Computed values

1. reaction Al(C2H5)2(acac)* → Al(C2H5)(acac)* + C2H5* on Al/Sc-terminated Al3Sc(111), acac: acetylacetonate: rev-vdW-DF2 (remark: this method puts whole depositions too far uphill) Δ_rE for separately adsorbed species -0.23 eV
2. Si(100)-(2×1), with one F on each dimer atom, etch step (*Ge)2SiF2 + F2(g) → (*Ge)SiF3 + *GeF (F2 breaking the Si-Ge back bond; once the site has reacted with 1 F2; Ge in place of three of the site's Si neighbours), 1.18 nm² cell: HSE06-D3(BJ)//r2SCAN+rVV10 (remark: not checked against measurements; a ligand bridges two atoms, which the equation doesn't show) reaction energy relative to the separated reactants -6.68 eV
3. the reaction cyclo[C(CH2CH3)CH2CH2CH2CHCH]* → cyclo[C(CH2CH3)CH2CH2CHCHCH]* + H* on Mo(111): RPBE//rev-vdW-DF2 (remark: not checked against measurements) Δ_rE for separately adsorbed species -0.38 eV
4. CH3CH2C* → CH3CHC* + H* on Co/Si-terminated CoSi(100): RPBE//rev-vdW-DF2 (remark: not checked against measurements) Δ_rE for separately adsorbed species 0.26 eV
5. hydroxylated (0001) surface of α-Al2O3 with a bridging OH density of 15.3 nm⁻², reaction O-AlMe(OiPr)* → O-AlHMe* + Me2C=O (β-hydride elimination; following O-H* + AlMe2(OiPr) → O-AlMe(OiPr)* + CH4; the grafted Al is bonded to one O and one OH of the surface), periodic surface cell, 1.37 nm²: rev-vdW-DF2//r2SCAN+rVV10 (remark: not checked against measurements) net reaction energy to the desorbed, separated products 2.35 eV, reaction energy with products still adsorbed 1.75 eV, E_des of the gaseous product 0.60 eV
6. the reaction cyclo[C(CCH2)CCHCHCH]* → cyclo[CCCHCHCH]* + CH2C* on Ru/Si-terminated CsCl-type RuSi(110): optB88-vdW//rev-vdW-DF2 (remark: not checked against measurements) Δ_rE for separately adsorbed species 0.99 eV
7. reaction Rh(Me-amd)(CO)2* → Rh(CO)2* + Me-amd* on Al/Rh-terminated RhAl(110), Me-amd: N,N'-dimethylacetamidinate: r2SCAN+rVV10//rev-vdW-DF2 (remark: this method puts whole depositions too far uphill) Δ_rE for separately adsorbed species -0.75 eV
8. reaction (Cp)* → CHCHCHCHCH* on N/Ti-terminated TiN(100): RPBE//rev-vdW-DF2 (remark: not checked against measurements) Δ_rE for separately adsorbed species 2.05 eV
9. elementary step CH2CCH* + * → CH2C* + CH* on Ru(0001): optB88-vdW//rev-vdW-DF2 (remark: not checked against measurements) Δ_rE for separately adsorbed species -0.54 eV
10. CH3N(CH2)CH3(ads) → CH3N(CH)CH3(ads) + H(ads) on the Rh(111) surface: r2SCAN+rVV10//rev-vdW-DF2 (remark: not checked against measurements; the slab's lower magnetic state isn't used) Δ_rE for separately adsorbed species -0.27 eV
11. amorphous HfO2 film surface with an areal OH density of 6.7/nm², reaction C5H7O2* + H2 → Hacac + H* at a full inhibitor layer of acetylacetone (enol) (bound by Hacac + OH* → C5H7O2* + H2O; 3.3 per nm²), simulation cell cross-section 1.19 nm²: r2SCAN+rVV10 (remark: this method missed its lab check on layers' densities and losses; one patch of a glass that a learned potential made) net reaction energy with reactants and products at infinite separation 2.56 eV
12. amorphous SiO2 film surface with an areal OH density of 4.1/nm², reaction O-H* + Hf(NMe2)4 → O-Hf(NMe2)3* + HNMe2 (Hf(NMe2)4 = tetrakis(dimethylamido)hafnium) at a full inhibitor layer of butyltrihydroxysilane (bound by Si(nBu)(OH)3 + H* → SiC4H11O2* + H2O; 2.8 per nm²), less one molecule per cell,, simulation cell cross-section 1.45 nm²: ωB97M-V//r2SCAN+rVV10 (remark: not checked against measurements; one patch of a glass that a learned potential made; the slab has a lower form) ΔE_rxn (separated reactants → adsorbed products) -2.94 eV, net reaction energy with reactants and products at infinite separation -2.05 eV
13. AlH2Br(ads) → AlHBr(ads) + H(ads) on the W(110) surface: rev-vdW-DF2 (remark: this method puts whole depositions too far uphill) Δ_rE for separately adsorbed species -0.19 eV
14. AlN(0001) with a mixed 3:1 NH2:NH3 termination, one group on every top Al atom, reaction N-H* + butanal → N-(butanal·H)*, simulation cell cross-section 1.00 nm²: HSE06-D3(BJ)//r2SCAN+rVV10 (remark: not checked against measurements; the polar slab has an unscreened field) ΔE_rxn (separated reactants → adsorbed products) -0.05 eV
15. the reaction Mo(NH)F5* → MoF5* + NH* on Mo/N-terminated β-Mo2N(001): RPBE//rev-vdW-DF2 (remark: this method puts whole depositions too far uphill) Δ_rE for separately adsorbed species -1.68 eV
16. the reaction CH3NH2* → CH2NH2* + H* on Al/Ni-terminated NiAl(110): RPBE//rev-vdW-DF2 (remark: not checked against measurements) Δ_rE for separately adsorbed species 0.88 eV